DFT results

Na3CrH7 (Cm) by r²SCAN => per-atom electron population of the occupied Cr(3d) states 5.1, barycentre of the filled part of the Cr 3d band referenced to the valence band edge Ev -0.95 eV, per-atom electron population of the occupied H(1s) states 1.3, barycentre of the filled part of the H 1s band referenced to the valence band edge Ev -2.19 eV
Al6 La1 Sc1 (P-6m2) by r²SCAN => reflectivity (450 nm) 61 %, reflectivity (550 nm) 64 %, reflectivity (633 nm) 62 %, reflectivity (650 nm) 61 %
Li2 Np1 Rb2 Te4 (C2/m) by r2SCAN+rVV10 => magnetic moment per atom 0.00 Bohr magnetons per atom
Al1 Rh1 U1 (P-62m) by r²SCAN => density of states at the Fermi energy 0.77 per eV per atom
Cu3PSe4 (Pmn21) by r²SCAN => Bader partial charge averaged over Cu sites 0.44 e, Bader partial charge averaged over P sites 0.44 e, Bader partial charge averaged over Se sites -0.44 e
F7 Pu2 Rb1 (Cmmm) by r²SCAN => energy above the convex hull 81 meV atom⁻¹, cohesive energy 5.20 eV per atom, density 5.88 g/cc, formation energy with SOC -3.840 eV per atom
O3 Sr1 (Aea2) by r²SCAN => energy separation between the two highest valence bands 0.42 eV
Cr8 Cu3 Ni1 S16 (R3m) by r²SCAN => density of states at the Fermi energy 0.36 per eV per atom
As1 O5 Pu1 Rb1 (C2/c) by r²SCAN => c-axis hole mass mh,c 2.1 m0
PdNb4S8 (P63/mmc) by r²SCAN => ε′(633 nm) 10, imaginary part of the dielectric function at 633 nm 4.2
Rh7 V3 (C2/m) by r²SCAN => heat of formation -0.40 eV per atom
Au1 Ge4 Sr2 Zn3 (P-4m2) by r²SCAN => volume 20.5 Å^3/atom
C8H13NO6 (P21) by r2SCAN+rVV10 => average Bader volume of C 7.0 Å^3, average Bader volume of H 5.3 Å^3, average Bader volume of O 14.3 Å^3, average Bader volume of N 6.5 Å^3
Ca1 Cl6 In1 Pu1 (P-31c) by r2SCAN+U => per-atom electron population of the occupied Cl(3p) states 5.5, barycentre of the filled part of the Cl 3p band referenced to the valence band edge Ev -2.77 eV
Ni2 Se6 Ta9 (P-62m) by r²SCAN => ε′(633 nm) 4.7, imaginary part of the dielectric function at 633 nm 14
Mn1 Ru2 Zn1 (P4/mmm) by r²SCAN => shortest Mn–Ru distance 2.56 angstrom, shortest Ru–Zn distance 2.61 angstrom